Simulation summary

When monoclinic C₁₀H₁₃Cl₃N₄Ni (Cc) is calculated with r2SCAN+rVV10, the hole effective mass along b is 2.0 m0 and the hole effective mass along the a axis is 3.9 m0.
We ran r2SCAN+rVV10 on C9H8N3O5SV (P21/m) and found that its hole effective mass along b is 2.4 m0, its effective mass of holes along c* is 2.6 m0 and its hole effective mass along the a axis is 21 m0.
We ran r2SCAN on Bi2O3 (P-3m1) and found that its hole effective mass in the ab plane is 1.0 m0 and its hole effective mass along c is 1.1 m0.
When trigonal Cs₂U(PO₄)₂ (P3̄m1) is calculated with r2SCAN+U, the hole effective mass in the ab plane is 6.5 m0.